DFT results

[r²SCAN] Ni9Pd2Pt (P4/mmm): density = 11 g/cm³